Calculated properties

A free-standing 2.94 nm thick (0001) film of Ta2N (P-3m1) (18 atomic layers, both faces Ta-terminated and cut 1.26 Å above the next N layer, 300 K, current along [11-20]) was studied in r2SCAN meta-GGA (remark: not checked against measurements), where its ballistic conductance per width equals 21.0 G₀/nm, its ballistic conductance per cross-sectional area equals 0.555 ×10¹⁵ S/m², its ratio to the bulk's ballistic conductance per area equals 0.789 and its ratio to the bulk's conductivity (at the same constant relaxation time) equals 0.573. Within rev-vdW-DF2//r²SCAN+rVV10, TiO2(001) (anatase, initially bare) after HCl adsorption to a surface coverage of 3.1 per square nanometer (periodic surface cell, 1.28 nm² in area) (remark: a rebuilt layer, which a real surface needn't reach; the starting surface has a lower form) is found to have a shift of the vacuum level from the unmodified surface (against the potential deep in the slab) of 0.94 eV. Within LAK on r²SCAN geometries, an O atom (bonded to 2 In and 2 Zn; 2.98 Å from the defect) at an O vacancy holding one H (charge -1; as H on metal; the missing O was bonded to 1 In and 3 Zn; nearest metals Zn at 1.7 Å, Zn at 1.9 Å, In at 2.0 Å, Zn at 2.1 Å and Zn at 3.3 Å) in amorphous 3:1:2 indium-gallium-zinc oxide (remark: such values missed their lab check; a learned potential made the glass; it may ionize in a larger cell; metals trap two of the electrons, and in HSE06 such forms are almost never as stable as charge +1) is found to have a quadrupole coupling C_Q of ¹⁷O of 2.90 MHz. Within r2SCAN meta-GGA, an oxygen divacancy (V_{O}–V_{O}) in monoclinic HfO2 (first O site 4-coordinate by Hf, mean 2.20 Å, second O site 4-coordinate by Hf, mean 2.20 Å, spin-only moments 0 μB (charge 0) and 1 μB (charge -1), charge 0 in a higher-lying local minimum) (remark: such values missed their lab check) is found to have a relaxation energy (charge 0, from the geometry of charge -1) of 0.68 eV, a Huang Rhys factor (charge 0, from the geometry of charge -1) of 20, an effective phonon energy (charge 0, along the 0/-1 configuration coordinate) of 24 meV, a relaxation energy (charge -1, from the geometry of charge 0) of 0.64 eV, a Huang Rhys factor (charge -1, from the geometry of charge 0) of 18 and an effective phonon energy (charge -1, along the 0/-1 configuration coordinate) of 24 meV. the gas-phase reaction MoCp2 + C6H5OH → MoH(OC6H5)Cp2 (second reactant: a molecular model of a phenolic hydroxyl; surface modeled: an oxidised carbon mask, or a resist) was studied in PBE0-D3(BJ)//ωB97X-D3(BJ) (remark: not checked against measurements), where its activation enthalpy at 298 K (from separated reactants, singlet path) equals 33.6 kJ/mol. The band of the Ge-H stretch of GeH bonded to three Ge (one mode per cell) at the reacting site after the step GeH4(g) → GeH3* + H* (at the two atoms of one dimer (bare Ge and bare Ge)) on adsorbate-free Ge(001)-(2x1) (computational cell 2.6 nm² in area) was studied in DFT (PBEsol) (remark: the product may have lower forms), where its harmonic wavenumber equals 1977 cm-1. An O atom (bonded to 1 In and 3 Zn; 2.83 Å from the defect) at an O vacancy holding one H (charge -1; as H on metal; the missing O was bonded to 3 In and 1 Zn; nearest metals In at 2.2 Å, In at 2.2 Å, Zn at 2.3 Å, In at 2.3 Å and In at 3.1 Å) in amorphous In-Zn oxide (In:Zn = 1:2) was studied in HSE06 on r²SCAN geometries (remark: such values missed their lab check; a learned potential made the glass; it may ionize in a larger cell; metals trap two of the electrons, and in HSE06 such forms are almost never as stable as charge +1), where its quadrupole coupling C_Q of ¹⁷O equals 1.29 MHz. A pair made of an indium-on-gallium substitution and a lithium-on-gallium substitution (In_{Ga}–Li_{Ga}) in β-Ga2O3 (C2/m) (charge -1, spin 1/2, on the Ga site with 4 O at a mean 1.84 Å and the Ga site with 6 O at a mean 2.00 Å, about C1 symmetry, nucleus: O with 3 Ga at 1.85 to 1.95 Å, 2.76 Å from the atom with the most spin) was studied in HSE06 hybrid DFT, where its isotropic ¹⁷O hyperfine coupling a equals -2.96 MHz, its axial ¹⁷O hyperfine coupling b (A∥ = a + 2b) equals -3.67 MHz, its quadrupole coupling eQVzz/h of ¹⁷O equals 7.08 MHz, its field-gradient asymmetry η equals 0.09, its net spin on the atom (in its Voronoi cell) equals 0.018 electrons and its net s spin on the atom (in its PAW sphere) equals 0.001 electrons. CdTe (F-43m) with Al replacing 3.12% of the Cd atoms (4.5×10²⁰ cm⁻³) (ordered doping with neutral centers, lattice parameters constrained to undoped r2SCAN+rVV10 values, excluding spin-orbit coupling) was studied in r2SCAN meta-GGA (remark: not checked against measurements), where its Fermi level above the conduction band edge (undoped host with as many electrons in rigid bands) equals 1.003 eV and its density of states at the Fermi level (undoped host with as many electrons in rigid bands) equals 1.9e+21 per eV per cm³. SiH3CH3 on Si-terminated CoSi2(111) with a preadsorbed PF3 density of 1.8 × 10¹⁴ cm⁻² (slab area 1.12 × 10⁻¹⁴ cm² per cell) was studied in r²SCAN+rVV10//rev-vdW-DF2 (remark: the same calculation in rev-vdW-DF2 missed its lab check on clean surfaces), where its adsorption energy (negative if bound) equals -0.32 eV and its change in adsorption energy from the clean surface (positive if weaker) equals -0.05 eV. Within r2SCAN meta-GGA, SiGe (F-43m) with Tl on 1.56% of the Si sites (3.7×10²⁰ cm⁻³) (ordered alloy, periodic array of neutral dopants, at the undoped r2SCAN lattice, no spin-orbit coupling) (remark: not checked against measurements) is found to have a Fermi level below the valence band edge of 0.178 eV and a Fermi level below the conduction band edge of 0.830 eV. Al on Si's site with added H near the interface of nitrided SiO2 on the polar faces of 4H-SiC (Si-face 4H-SiC(0001)/nitrided SiO2 interface 1, 5.8 Å on the 4H-SiC side) was studied in HISS (remark: one site in one model; one charge is only metastable; the same calculation in HSE06 missed its lab check), where its transition level above valence band of 4H-SiC (0/-1) equals 3.99 eV. The ligand transfer F* + B(CH3)3 → CH3* + BF(CH3)2, which hands CH3 to a top Al atom (originally bonded to 2 O and 2 F) on amorphous Al2O3 with 7.2 F/nm² (periodic surface cell, 1.11 nm² in area) was studied in r²SCAN+rVV10 (remark: this method missed its lab check on barriers; one patch of a glass that a learned potential made; the surface is metastable, as it has a lower form), where its activation barrier (from the adsorbed state) equals 0.63 eV, its transition-state energy (relative to the separated reactants) equals 0.15 eV and its reverse barrier (from the adsorbed products) equals 0.16 eV. A C atom (in C4H10AlO3; bonded to 3 H and C) of the adsorbed product of the step O-AlEt2* + O3 → O-AlEt(CH2CH2-OOOH)* (earlier: AlEt3 monomer binds at O-H and loses Et as C2H6) on silanol-terminated SiO2 (α-cristobalite, (101) face) with 4.9 single ≡Si–OH sites per nm² (surface concentration Γ = 0.61 nm⁻²) was studied in PBEsol ΔSCF on r²SCAN+rVV10 geometries (remark: not checked against measurements; the product may have lower forms), where its core-level C 1s binding-energy shift (relative to C bonded to 3 H and C in gaseous AlEt3) equals -0.30 eV. A pair made of a phosphorus-on-nitrogen substitution and fluorine in an interstitial position (P_{N}–F_{i}) in hexagonal GaN (M_tot = 0 μ_B at q = +3, M_tot = 1 μ_B at q = +2, metastable state at q = +2) was studied in DD-r²SCAN (remark: it has rearranged away from the named sites; one charge is never the lowest (negative U); such values missed their lab check), where its vertical photoionization energy (electron release from charge +2) equals 2.31 eV and its vertical emission energy if radiative (hole capture at charge +2) equals 1.38 eV. the reaction 5 MoCl4(g) + 29/3 SiH3CH3(g) → Mo5Si3(s) + 20/3 SiCl3CH3(g) + 13 H2(g) + 3 CH4(g) was studied in optB88-vdW//rev-vdW-DF2 (remark: this method missed its lab check, putting depositions too far uphill), where its electronic reaction energy equals -17.72 eV, its reaction free energy with each gas at 1 bar (200 °C) equals -20.47 eV, its reaction free energy with each gas at 1 bar (300 °C) equals -20.99 eV and its reaction free energy with each gas at 1 bar (400 °C) equals -21.54 eV. oxygen vacancy near the Al2SiO5/GaN(0001) interface (d = 3.3 Å into a-Al2SiO5 from interface 1 (GaN Ga face (0001) / Al2SiO5), site bonded to 2×Al + 1×Si) was studied in HSE06 hybrid DFT (remark: one site in one model; a metastable level; this method missed its lab check), where its transition level above valence band of GaN (+1/0) equals 1.72 eV, its transition level below conduction band of GaN (+1/0) equals 1.49 eV, its transition level above valence band of amorphous Al2SiO5 (+1/0) equals 2.55 eV and its transition level below conduction band of amorphous Al2SiO5 (+1/0) equals 3.16 eV. A pair made of an yttrium-on-lanthanum substitution and a vacancy on the oxygen sublattice (Y_{La}–V_{O}) in hexagonal La2O3 (P-3m1) (-1 charge state, spin-1/2, at the O site with 6 La neighbors at an average distance of 2.73 Å, near-C1 symmetry) was studied in r²SCAN on HSE06 geometries (remark: this charge is never the stable one; the defect's images may have set the spin's place), where its net spin on all the La atoms equals 0.46 electrons, its net spin on all the O atoms equals 0.46 electrons and its net spin on all the Y atoms equals 0.07 electrons. Within r²SCAN+rVV10, the etch step (*N)2(*NH)Si(CH3) + H2O(g) → (*N)2(*NH)Si(OH) + CH4(g) (H2O replacing CH3) on β-Si3N4(0001) with 6.0 × 10¹⁴ NH2/cm² and 6.0 × 10¹⁴ NH/cm² (simulation box with 1.50 nm² in-plane area) is found to have a change in the cell's outward dipole (after the step, with any gaseous product gone, from the surface before the step) of -0.15 e Å. Within RPBE//r²SCAN+rVV10, the etch step *Pd + *F → PdF(g) (the Pd is an adatom, and takes F from the terrace) on Pd(111) with 1.0 F per nm² on its terrace (1.05 nm² cell) (remark: not checked against measurements; its electronic state is in doubt; the open-shell product is less sure) is found to have a reaction energy (to the separated products) of 1.49 eV and a desorption energy of the gaseous product of 1.77 eV. An ordered monolayer of the thiol C10H5F17S (R-SH → RS* + ½ H2, R = 1H,1H,2H,2H-perfluorodecyl) on clean (100) facet of ZrN (3.82 × 10¹⁴ molecules/cm², 2 per cell) was studied in optB88-vdW on rev-vdW-DF2 geometries (remark: not checked against measurements), where its reaction energy per molecule (from the uncoated surface and the gas, negative if favourable) equals -3.01 eV. Within HSE06 hybrid DFT, Pt migration by the interstitial mechanism in zinc-blende ZnS (F-43m) (path: the lowest for long-range travel, charge 0) (remark: not checked against measurements) is found to have a migration barrier of 1.09 eV, a migration volume (positive if pressure raises the barrier) of -4.0 Å³, a slope of the migration barrier with tensile biaxial strain in the (001) plane (minimum over orientations) of 1 meV/%, a slope of the migration barrier with tensile biaxial strain in the (001) plane (maximum over orientations) of 23 meV/%, a slope of the migration barrier with tensile strain under uniaxial stress along [110] (minimum over orientations) of -44 meV/% and a slope of the migration barrier with tensile strain under uniaxial stress along [110] (maximum over orientations) of 45 meV/%. Within DFT (PBEsol), Ru36Si24N40 with an amorphous structure (formed by rapid cooling of the melt) (remark: some light atoms bonded to each other; its elements have begun to separate, so it may depend on the cell's size; not fully relaxed; a learned potential made the glass) is found to have a density of states at the Fermi level of 0.44 states/(eV atom). the reaction H2O* → OH* + H* on Ru(10-15) precovered with 0.6 cymene per nm² (1.69 nm² cell, cymene: p-cymene) was studied in rev-vdW-DF2 (remark: this method missed its lab check on clean surfaces' barriers; the search may have missed a lower arrangement of the layer), where its activation barrier from the adsorbed reactant equals 0.68 eV and its reverse activation barrier from the separately adsorbed products equals 1.57 eV.